Within VASP (PBE, half hole), the F–Si(O)–Si–Br dimer is found to have a Si 2p core-level shift of the right atom of 0.54 eV.

the H-Si(O)-O-Si-H dimer at ε = +1% was studied in VASP (PBE, initial state), where its Si 2p core-level shift of the right atom equals 0.40 eV.

Within Quantum ESPRESSO (PBE, equivalent core), the Si(O)–Si dimer bearing H3C on the left and CH3 on the right (+0.72% applied strain) is found to have a Si 2p core-level shift of the right atom of 0.12 eV.

Within r²SCAN ΔSCF with a full core hole, the Cl–Si(O)–Si–Br dimer structure subjected to +0.72% applied strain is found to have a Si 2p core-level shift of the right atom of 0.71 eV.

Within VASP (PBE, half hole), the HCC–Si(NH)–O–Si–Cl surface dimer under −1% strain is found to have a Si 2p core-level shift of the right atom of 1.70 eV.